{"compound": "SrCaTe2", "space_group": "P4/mmm", "method": "r²SCAN+rVV10", "isochoric specific heat at 298 K [J/(g K)]": 0.254}
{"compound": "germanium(II) sulfide (GeS)", "space_group": "P3m1, trigonal", "system": "at 300 K", "method": "r²SCAN+rVV10", "frequency below which heat is carried (50%) [cm-1]": 62, "frequency below which heat is carried (90%) [cm-1]": 108}